Simulation summary

The (100) surface of Ge5Si (space group P21) (11.8 Å film, hydrogen-capped) was studied in PBEsol, where its excess energy per unit surface area vs. the bulk and free H2 molecules equals 0.336 J m⁻². Within r2SCAN+D3(BJ), the (110) surface of Ge3Si (space group I-42d, tetragonal) (4.0 Å film, hydrogen-capped) is found to have an excess energy per unit surface area vs. the bulk and free H2 molecules of 0.361 J m⁻². The (100) surface of Ge-III (14.8 Å film, hydrogen-capped) was studied in optB88-vdW (remark: doubtful: it includes the strain energy of another functional's geometry), where its excess energy per unit surface area vs. the bulk and free H2 molecules equals 0.459 J m⁻². The (001) surface of SnGe2 (space group I41/amd, tetragonal) (18.0 Å film, hydrogen-capped) was studied in PBEsol+D3 (remark: doubtful: it includes the strain energy of another functional's geometry), where its excess energy per unit surface area vs. the bulk and free H2 molecules equals 0.600 J m⁻². The (100) surface of SiSn (space group Pmna, orthorhombic) (6.3 Å film, hydrogen-capped) was studied in LDA (remark: doubtful: it includes the strain energy of another functional's geometry), where its excess energy per unit surface area vs. the bulk and free H2 molecules equals 0.060 J m⁻². The (100) surface of SnGe3 (space group C2, monoclinic) (10.4 Å film, hydrogen-capped) was studied in PET-MAD-S 1.6 (machine-learned potential), where its excess energy per unit surface area vs. the bulk and free H2 molecules equals 0.464 J m⁻². The (010) surface of GeSi5 (space group P2/c, monoclinic) (10.9 Å film, hydrogen-capped) was studied in PBEsol (remark: doubtful: the cell's symmetry or starting geometry may have kept it from a lower structure), where its excess energy per unit surface area vs. the bulk and free H2 molecules equals 0.537 J m⁻². The (100) surface of Sn3Ge2Si (space group I-4m2, tetragonal) (8.6 Å film, hydrogen-capped) was studied in PBEsol, where its excess energy per unit surface area vs. the bulk and free H2 molecules equals 0.390 J m⁻². The (001) surface of SnGe (space group Pmma, orthorhombic) (18.5 Å film, hydrogen-capped) was studied in PET-OMat-S (machine-learned potential), where its excess energy per unit surface area vs. the bulk and free H2 molecules equals 0.682 J m⁻². Within WC, the (100) surface of Si3Ge2Sn (space group I-4m2, tetragonal) (8.0 Å film, hydrogen-capped) (remark: doubtful: it includes the strain energy of another functional's geometry) is found to have an excess energy per unit surface area vs. the bulk and free H2 molecules of 0.160 J m⁻². Within r²SCAN, the (010) surface of SnSiGe2 (space group Pmc21, orthorhombic) (7.1 Å film, hydrogen-capped) is found to have an excess energy per unit surface area vs. the bulk and free H2 molecules of 0.377 J m⁻². Within LDA, the (10-11) surface of 2H-Si (7.3 Å film, hydrogen-capped) (remark: doubtful: it includes the strain energy of another functional's geometry) is found to have an excess energy per unit surface area vs. the bulk and free H2 molecules of 0.214 J m⁻².